First-principles data

HSEsol run on SiGe in P-3m1, trigonal, P(Ge) (site 2 of 3), site fraction 1/24 finished: theoretical highest occupied to lowest unoccupied eigenvalue gap = 0.000 eV
DFT-PBE run on Ge3Sc2Se3Te3 in P-1, triclinic, S(Se) (6-fold site), site fraction 1/9 finished: theoretical highest occupied to lowest unoccupied eigenvalue gap = 0.000 eV
DFT-PBE run on InGa4AlSb6 in P3m1, neutral Ga vacancy (site 1 of 4), 36-atom cell (remark: doubtful: the moment doesn't fit the electron count, so bands are partly filled on this k-mesh) finished: theoretical highest occupied to lowest unoccupied eigenvalue gap = 0.000 eV
r²SCAN+D3(BJ) run on MoWS4 in P-6m2, hexagonal, Ta(W), site fraction 1/4 finished: theoretical highest occupied to lowest unoccupied eigenvalue gap = 0.000 eV
DFT-PBE run on Ge6Si in P-1, Sb substituting for Ge (site 1 of 6), 1 in 24 finished: theoretical highest occupied to lowest unoccupied eigenvalue gap = 0.000 eV
DFT-PBE run on AlSc3N4 in I4/mmm, tetragonal, neutral V(N) (next to 1 Al and 5 Sc), 32-atom supercell finished: theoretical highest occupied to lowest unoccupied eigenvalue gap = 0.000 eV
optB88-vdW run on InAlN2 in Cm, monoclinic, As(N) (site 4 of 4), site fraction 1/16 finished: theoretical highest occupied to lowest unoccupied eigenvalue gap = 0.000 eV
HSEsol run on PtTi2Ba4O10 in Cmce, orthorhombic, Nb(Ti), site fraction 1/4 finished: theoretical highest occupied to lowest unoccupied eigenvalue gap = 1.922 eV, total spin magnetic moment of the cell = 1 μB, largest local magnetic moment (spin contribution) = 0.440 μB
PBEsol+D3(BJ) run on CuPt-type GaInAs2 finished: theoretical highest occupied to lowest unoccupied eigenvalue gap = 0.000 eV
DFT-HSE06 run on BiMg2Sb3O12 in Cmm2, orthorhombic, neutral V(Mg) (site 1 of 2), 36-atom supercell finished: theoretical highest occupied to lowest unoccupied eigenvalue gap = 0.276 eV, total spin magnetic moment of the cell = 1.999 μB, largest local magnetic moment (spin contribution) = 0.463 μB
r²SCANh run on W4S3Se3Te2 in P3m1, Sb substituting for Te (site 1 of 2), 1 in 6 finished: theoretical highest occupied to lowest unoccupied eigenvalue gap = 0.164 eV, largest local magnetic moment (spin contribution) = 0.111 μB
DFT (LDA) run on Si2GeSn in P-4m2, Bi substituting for Sn, under +2% of biaxial strain in the (001) plane, 1 in 8 finished: theoretical highest occupied to lowest unoccupied eigenvalue gap = 0.000 eV
DFT (LDA) run on Y3Sc4N7 in C2/m, monoclinic, Ca(Sc) (site 2 of 2), 12.5% Ca-doped finished: theoretical highest occupied to lowest unoccupied eigenvalue gap = 0.000 eV
DFT-PBEsol run on In4PAs3 in Pmm2, orthorhombic finished: theoretical highest occupied to lowest unoccupied eigenvalue gap = 0.020 eV
DFT-HSE06 run on TiSi2O6 in C2, monoclinic, P(O) (site 3 of 3), site fraction 1/24 finished: theoretical highest occupied to lowest unoccupied eigenvalue gap = 2.312 eV, total spin magnetic moment of the cell = 1 μB, largest local magnetic moment (spin contribution) = 0.351 μB
HSE06@PBE run on B-niobium pentoxide, N(O) (next to 3 Nb), site fraction 1/20 finished: theoretical highest occupied to lowest unoccupied eigenvalue gap = 2.483 eV, total spin magnetic moment of the cell = 1 μB, largest local magnetic moment (spin contribution) = 0.260 μB
PBE+D3(BJ) run on WMoSe4 in P-3m1, Bi substituting for Se (site 2 of 4), 12.5% Bi finished: theoretical highest occupied to lowest unoccupied eigenvalue gap = 0.000 eV
PBE+D3 run on InAs in P3m1 finished: theoretical highest occupied to lowest unoccupied eigenvalue gap = 0.000 eV
DFT-r2SCAN run on GaInSb2 in P1, triclinic, As(Sb) (next to 2 Ga and 2 In), site fraction 1/18 finished: theoretical highest occupied to lowest unoccupied eigenvalue gap = 0.180 eV
HSEsol run on Zn6S5Te in Cm, In substituting for Zn (site 5 of 6), 1 in 12 finished: theoretical highest occupied to lowest unoccupied eigenvalue gap = 0.000 eV
DFT-PBE run on Ge3Si2 in R3m, rhombohedral, P(Ge) (site 1 of 6), 5.56% P-doped finished: theoretical highest occupied to lowest unoccupied eigenvalue gap = 0.000 eV
PBE+D3(BJ) run on alpha-quartz silica, neutral Cu(i), 27-atom supercell finished: theoretical highest occupied to lowest unoccupied eigenvalue gap = 0.122 eV
DFT-PBEsol run on AlInAs2 in R3m, rhombohedral, Sn(As) (next to 1 Al and 3 In), 12.5% Sn-doped finished: theoretical highest occupied to lowest unoccupied eigenvalue gap = 0.000 eV
DFT-PBEsol run on niobium phosphide (NbP) in I4_1md, tetragonal, +1% biaxial strain in the (001) plane finished: theoretical highest occupied to lowest unoccupied eigenvalue gap = 0.000 eV
DFT-PBEsol run on tin nitride (Sn3N4) in P31c, trigonal, neutral V(Sn) (site 1 of 2), 28-atom supercell finished: theoretical highest occupied to lowest unoccupied eigenvalue gap = 0.057 eV
DFT-HSE06 run on In5AsSb4 in I-4m2 finished: theoretical highest occupied to lowest unoccupied eigenvalue gap = 0.094 eV
HSE06+D4 run on Al3InN4 in P3m1, trigonal, neutral V(In), 32-atom supercell finished: theoretical highest occupied to lowest unoccupied eigenvalue gap = 0.342 eV, largest local magnetic moment (spin contribution) = 0.604 μB
DFT-PBEsol run on magnesium antimonide (Mg3Sb2) in P-3m1, trigonal, Ag(Mg) (7-fold site), site fraction 1/18 finished: theoretical highest occupied to lowest unoccupied eigenvalue gap = 0.000 eV
DFT-r2SCAN run on InBi2SbS2Te4, Pb(Bi) (site 2 of 2) in a sheet, site fraction 1/4 finished: theoretical highest occupied to lowest unoccupied eigenvalue gap = 0.000 eV
PBE+D3(BJ) run on rhombohedral Sb2Se3 in R-3m, I substituting for Se (6-fold site), 1 in 21 finished: theoretical highest occupied to lowest unoccupied eigenvalue gap = 0.000 eV
DFT-PBEsol run on rhombohedral Cr2S3 in R-3, P substituting for S, 1 in 18 finished: theoretical highest occupied to lowest unoccupied eigenvalue gap = 0.042 eV
DFT (LDA) run on Ga6In2Se5S3 in P3m1, trigonal, Cd(Ga) (site 2 of 6), 5.56% Cd-doped finished: theoretical highest occupied to lowest unoccupied eigenvalue gap = 0.000 eV